Compound  Symmetry  System  Method  Remark  Result
uncharged 180° domain wall in SnS-type GeS monolayer  -  at +2% strain along the armchair axis with the other axis held, started between two rows, two walls per 6 cells  DFT (PBEsol)  not checked against measurements; the wall may be at a saddle, and functionals differ widely  wall line energy γDW (negative values indicate a preference for stripes) 77.30 meV/Å; polar displacement ratio u_max/u0 (peak between walls over uniform layer) 0.95
α-quartz SiO2(10-10) with 7.6 vicinal silanols per nm²  -  C atom (in C2H6In; bonded to 3 H and In; one of 2 alike) of the adsorbed product of the step O-H* + InMe3 → O-InMe2* + CH4, coverage 0.76 per nm²  PBEsol ΔSCF on r2SCAN+rVV10 geometries  not checked against measurements; the product may have lower forms  shift in carbon 1s binding energy from that of carbon bonded to 3 H and In in trimethylindium vapour -0.02 eV
bare Ta(110) slab  -  surface Ta atom (bonded to H and 10 Ta, and to C of the adsorbate; 0.1 Å above the adsorbate-free surface's top heavy atom; one of 3 alike) beside reacted MgCp2 (split into C10H8Mg (on Ta) and 2 × H (on Ta)), adsorbate coverage of 0.81 per nm²  RPBE ΔSCF on r2SCAN+rVV10 geometries  its lab check passed, but had no case like this; other products may be lower  Ta 4f7/2 core-level binding energy relative to EF (calibrated against one experimental peak) 22.02 eV; binding energy offset of the tantalum 4f7/2 photoemission peak from the substrate's own peak 0.45 eV
CHC(C)OH* dissociation to CHC(C)O* + H* at the (100) surface of iridium  -  -  rev-vdW-DF2  this method missed its lab check  forward activation barrier from the adsorbed reactant 1.30 eV
the gas-phase abstraction IrH(PF3)4 + Cl → Ir(PF3)4 + HCl  -  -  transition-state theory with Eckart tunneling on PBE0-D3(BJ)//ωB97X-D3(BJ)  not checked against measurements; in ωB97M-V at 300 °C it's limited by collisions, so only an upper bound; overstated, as the saddle lies below the reactants; strong spin-orbit coupling is left out  log10 rate constant (cm3 molecule-1 s-1, 100 °C, high-P limit) -9.4; log10 rate constant (cm3 molecule-1 s-1, 200 °C, high-P limit) -9.4; log10 rate constant (cm3 molecule-1 s-1, 300 °C, high-P limit) -9.3; log10 rate constant (cm3 molecule-1 s-1, 400 °C, high-P limit) -9.3
InGaZnO₄  P2/m  O-site N complexed with antisite Zn on the Ga sublattice, cation-ordered structure, O site coordinated by 1 Ga + 3 In, average distance 2.15 Å, total magnetic moment 1 μB for q = +3 and 2 μB for q = +2, metastable configuration for q = +2  DD-r2SCAN  it has rearranged away from the named sites; an unsure charge correction; such values missed their lab check  relaxation energy in charge state +3, from the equilibrium geometry of charge state +2 1.17 eV; Huang–Rhys factor on the q = +3 potential energy surface, starting from the q = +2 structure 47; ħω_eff, charge state q = +3, along the +3/+2 configuration coordinate 21 meV; ħω_eff, charge state q = +2, along the +3/+2 configuration coordinate 20 meV; emission linewidth at 0 K for hole capture by the +2 charge state 0.46 eV
AlN(101̄0) with one NH₂ on each surface Al atom and one H on each surface N atom  -  Mo atom (bonded to 2 O and 2 Cl, and to 2 N of the surface) of intact adsorbed MoO2Cl2, adsorbate coverage of 1.08 per nm²  r2SCAN+rVV10  -  smallest bond length d(Mo–O) 1.68 Å; Mo-O bond length (max) 1.72 Å; smallest bond length d(Mo–Cl) 2.31 Å; Mo-Cl bond length (max) 2.54 Å; shortest Mo–N_surf bond distance 2.22 Å; length of the longest bond from molybdenum to surface nitrogen 2.41 Å
SiH3SiH2SiH2 adsorbed on Si-terminated TaSi2(10-12) precovered with 9.2 Cl per nm²  -  1.53 nm² cell  r2SCAN+rVV10//rev-vdW-DF2  the same calculation in rev-vdW-DF2 missed its lab check on clean surfaces; the surface itself rearranges; the layer rearranges into a higher form than its reference, and a lower one may exist; the layer has a lower arrangement that the search missed; may include a further rebuilding of the surface; the layer is metastable  formation energy referenced to gas-phase SiH₄ and H₂ 0.65 eV
MoO₂Cl₂/Si-terminated Mo₃Si(110) with an O precoverage of 16.3 nm⁻²  -  slab area 1.35 × 10⁻¹⁴ cm² per cell  optB88-vdW//rev-vdW-DF2  the same calculation in rev-vdW-DF2 missed its lab check on clean surfaces; the surface itself rearranges; the layer rearranges into a higher form than its reference, and a lower one may exist; an adsorbed state may be short-lived; it may split as it lands; the layer has a lower arrangement that the search missed; the search may have missed a lower arrangement of the layer; may include a further rebuilding of the surface  E_ads (negative if bound) -3.36 eV
V_O near the SiO₂/GaN interface on the polar faces of GaN  -  3.0 Å into the amorphous SiO2 from interface 1, the Ga face, (0001), of GaN against SiO2, total charge 0, reaction: among the atoms of Si-Si + a free H atom, a step that breaks Ga-O and forms Si-H  RPBE  one path at one site in one model; not checked against measurements  final-state energy referenced to the neutral site and a free hydrogen atom -1.38 eV
SiBr₃I bound to the Si-terminated (210) face of HfSi (unit cell with b < c < a)  -  -  RPBE//rev-vdW-DF2  the same calculation in rev-vdW-DF2 missed its lab check on binding energies; an adsorbate has partly split; a pose with a barely broken bond is lower; some starts fell apart, so it may be short-lived  adsorption Gibbs free energy ΔG_ads(T, p) at T = 200 °C and p = 10 Pa, harmonic approximation 0.06 eV; adsorption Gibbs free energy ΔG_ads(T, p) at T = 300 °C and p = 10 Pa, harmonic approximation 0.30 eV; adsorption Gibbs free energy ΔG_ads(T, p) at T = 400 °C and p = 10 Pa, harmonic approximation 0.54 eV
gaseous AlMe2(NSi2H6)  -  name: (disilylamido)dimethylaluminium  binary-encounter-Bethe (BEB) theory on G0W0 levels//ωB97X-D3(BJ)  this method missed its lab check  peak value of the total electron ionisation cross-section Q_ion 20.4 Å²